[r2SCAN] AlIn4N5 in Cm, (010) slab, thickness t = 5.1 Å: valence band maximum below the vacuum level = 5.2 eV
[PBEsol] HgIn4SeTe2 in P2/m, neutral selenium vacancy (VSe), calculated in a cell of 32 atoms: electronic density of states near the Fermi level (within about 0.4 eV) = 0.368 states/eV per atom